Simulation summary

Calculations on the (110) surface of zinc-blende CdS in F-43m (16.5 Å film) with WC yield an IP of 5.93 eV. Experimentally, CdS (phase not stated) has an ionisation energy of 6.7 eV (single crystal, (110) face, 1x1 surface).